[rev-vdW-DF2] dissociation of adsorbed SiHCl into SiH* and Cl* on Si-terminated CoSi2(111) (remark: the barrier may be too low, as DFT didn't follow the whole path): Si-Cl bond length in the transition state (breaking bond) = 3.05 angstrom, TS imaginary mode frequency with a frozen slab (absolute value) = 66 1/cm, net Bader charge on the adsorbate in the activated complex = -0.42 e, ΔE_ZPE‡ for the forward reaction = -0.04 eV
[rev-vdW-DF2] dissociation of adsorbed SiClF3 into SiF3* and Cl* on Si-terminated Mo3Si(110): Si-Cl bond length in the transition state (breaking bond) = 2.14 angstrom, TS imaginary mode frequency with a frozen slab (absolute value) = 76 1/cm, net Bader charge on the adsorbate in the activated complex = -0.31 e, ΔE_ZPE‡ for the forward reaction = -0.03 eV
[rev-vdW-DF2] splitting of surface-bound SiCl4 into surface-bound SiCl3 and one chlorine adatom on the nickel/silicon-terminated (010) face of NiSi (b the shortest axis, c the longest): Si-Cl bond length in the transition state (breaking bond) = 2.15 angstrom, TS imaginary mode frequency with a frozen slab (absolute value) = 112 1/cm, net Bader charge on the adsorbate in the activated complex = -0.22 e, ΔE_ZPE‡ for the forward reaction = -0.02 eV
[rev-vdW-DF2] SiClF3(a) → SiF3(a) + Cl(a) on the Si-terminated (112) face of the tetragonal polymorph of MoSi2: Si-Cl bond length in the transition state (breaking bond) = 2.20 angstrom, TS imaginary mode frequency with a frozen slab (absolute value) = 72 1/cm, net Bader charge on the adsorbate in the activated complex = -0.42 e, ΔE_ZPE‡ for the forward reaction = -0.03 eV
[rev-vdW-DF2] SiCl* + * → Cl* + Si* on Ir(111), with * a surface site: Si-Cl bond length in the transition state (breaking bond) = 2.61 angstrom, TS imaginary mode frequency with a frozen slab (absolute value) = 92 1/cm, net Bader charge on the adsorbate in the activated complex = 0.58 e, ΔE_ZPE‡ for the forward reaction = -0.03 eV
[rev-vdW-DF2] the reaction SiCl3N(C(CH3)(NCH3))(CH3)* → SiCl2N(C(CH3)(NCH3))(CH3)* + Cl* on Ru/Si-terminated CsCl-type RuSi(110): Si-Cl bond length in the transition state (breaking bond) = 2.18 angstrom, TS imaginary mode frequency with a frozen slab (absolute value) = 126 1/cm, net Bader charge on the adsorbate in the activated complex = -0.19 e, ΔE_ZPE‡ for the forward reaction = -0.01 eV
[rev-vdW-DF2] the reaction SiClOCH(CH2N(CH3)2)(CH3)* → SiOCH(CH2N(CH3)2)(CH3)* + Cl* on Si-terminated NiSi2(111): Si-Cl bond length in the transition state (breaking bond) = 2.43 angstrom, TS imaginary mode frequency with a frozen slab (absolute value) = 95 1/cm, net Bader charge on the adsorbate in the activated complex = -0.35 e, ΔE_ZPE‡ for the forward reaction = -0.01 eV
[rev-vdW-DF2] surface reaction SiClCH2CHCH2* → SiCH2CHCH2* + Cl* on the Si-terminated MnP-type RhSi(011) surface (axes b < a < c): Si-Cl bond length in the transition state (breaking bond) = 3.37 angstrom, TS imaginary mode frequency with a frozen slab (absolute value) = 96 1/cm, net Bader charge on the adsorbate in the activated complex = -0.35 e, ΔE_ZPE‡ for the forward reaction = -0.02 eV
[rev-vdW-DF2] elementary step *SiCl2OC(CH3)(CHC(CH3)(O)) → *SiClOC(CH3)(CHC(CH3)(O)) + *Cl on the Si termination of IrSi(011) (cell axes b < a < c): Si-Cl bond length in the transition state (breaking bond) = 2.68 angstrom, TS imaginary mode frequency with a frozen slab (absolute value) = 28 1/cm, net Bader charge on the adsorbate in the activated complex = -1.27 e, ΔE_ZPE‡ for the forward reaction = -0.02 eV
[rev-vdW-DF2] Cl scission step SiCl2OC(CH3)(CHC(CH3)(O))* → SiClOC(CH3)(CHC(CH3)(O))* + Cl* on the Co/Si termination of CoSi(100): Si-Cl bond length in the transition state (breaking bond) = 2.51 angstrom, TS imaginary mode frequency with a frozen slab (absolute value) = 39 1/cm, net Bader charge on the adsorbate in the activated complex = -1.00 e, ΔE_ZPE‡ for the forward reaction = -0.01 eV
[rev-vdW-DF2] breakup of surface-bound SiCl3F into surface-bound SiCl2F and Cl fragments on (021)-oriented, Si-terminated C49 TiSi2 (crystal axes chosen so that a < c < b) (remark: the saddle is mainly another motion than the bond's breaking): Si-Cl bond length in the transition state (breaking bond) = 2.08 angstrom, TS imaginary mode frequency with a frozen slab (absolute value) = 84 1/cm, net Bader charge on the adsorbate in the activated complex = -0.32 e, ΔE_ZPE‡ for the forward reaction = -0.03 eV
[rev-vdW-DF2] the reaction SiCl2OC(CH3)(CHC(CH3)(O))* → SiClOC(CH3)(CHC(CH3)(O))* + Cl* on Si-terminated PtSi(011) (axes b < a < c) (remark: the barrier may be far too high, as the path may not begin at the reactant's lowest pose): Si-Cl bond length in the transition state (breaking bond) = 2.88 angstrom, TS imaginary mode frequency with a frozen slab (absolute value) = 60 1/cm, net Bader charge on the adsorbate in the activated complex = -1.52 e, ΔE_ZPE‡ for the forward reaction = -0.02 eV
[rev-vdW-DF2] the reaction cyclo[CH(SiCl3)CHCHCHCH]* → cyclo[CH(SiCl2)CHCHCHCH]* + Cl* on Si-terminated TiSi(210) (axes b < c < a): Si-Cl bond length in the transition state (breaking bond) = 2.22 angstrom, TS imaginary mode frequency with a frozen slab (absolute value) = 112 1/cm, net Bader charge on the adsorbate in the activated complex = -1.29 e, ΔE_ZPE‡ for the forward reaction = -0.08 eV